With rev-vdW-DF2, we obtain for the band of the O-H stretch of weakly hydrogen-bonded OH bonded to Si (the lower in wavenumber of 2 such; 3 modes per cell) at the reacting site before the step O-H* + Si(nPr)(OMe)3 → O-Si(nPr)(OMe)2* + MeOH on hydroxylated α-cristobalite SiO2(101) (single silanols, 4.9 OH/nm²) (computational cell 1.6 nm² in area) (remark: not checked against measurements) an infrared intensity (per cell, field normal to the surface) of 51 km/mol.